DFT-HSE06 predicts that the adjacent V_W + H_ads pair (substitutional vanadium plus adatom) in freestanding 1L-WS$_{2}$ (2H) (remark: the same atoms are lower as another defect; a hybrid suits the metal reservoir poorly; not checked against measurements) has a formation energy when neutral (from bcc V, H2 gas and bcc W) of 0.20 eV.
r2SCAN+rVV10 predicts that the N-on-S substitutional defect in suspended monolayer 2H-MoS$_{2}$ subjected to 2% equibiaxial tension (remark: a lower bound, as the guest's own compounds aren't counted; not checked against measurements) has a formation energy of the neutral defect under Mo-rich conditions, with μ_N referenced to N$_{2}$ gas of 0.66 eV and a formation energy of the neutral defect under S-rich conditions, with μ_N referenced to N$_{2}$ gas of 2.02 eV.